AuCu3-type YIn3 [Pm-3m] | r2SCAN | DOS near E_F (about ±0.2 eV): 0.453 states/eV per atom
cobalt distannide [I4/mcm], (101) face, thickness t = 6.1 Å | PBE | DOS near E_F (about ±0.2 eV): 0.718 states/eV per atom